{"compound": "C8H10CuN4O6", "space_group": "P-1", "method": "r²SCAN+rVV10", "E_hull [meV per atom]": 153, "atomisation energy per atom [eV per atom]": 4.84, "D_calc [g/cc]": 2.02}
{"compound": "CuRuTeO6", "space_group": "C2/c", "method": "r²SCAN+U", "E_hull [meV per atom]": 76, "D_calc [g/cc]": 6.35, "SOC-corrected formation energy [eV per atom]": -1.031}